Simulation summary

| formula | space group | theory | average DOS within approximately ±0.4 eV of the Fermi level [states/eV per atom] |
|---|---|---|---|
| NbSe2 | P63mc | rev-vdW-DF2 | 0.743 |